Ti6RuZn5 in Cmmm, no. 65
functional: r2SCAN
remark: metallic, and in good metals electrons carry most of the heat
ratio of bulk to shear moduli (K/G): 2.14
longitudinal wave velocity: 5.87 km s⁻¹
shear sound velocity: 3.15 km s⁻¹
average sound velocity: 3.52 km s⁻¹
Debye temperature: 424 K
minimum lattice thermal conductivity: 1.1 W/mK

Sr6ZnIn in I4/mmm, no. 139
functional: r2SCAN
remark: metallic, and in good metals electrons carry most of the heat
ratio of bulk to shear moduli (K/G): 1.44
longitudinal wave velocity: 3.19 km s⁻¹
shear sound velocity: 1.91 km s⁻¹
average sound velocity: 2.12 km s⁻¹
Debye temperature: 179 K
minimum lattice thermal conductivity: 0.32 W/mK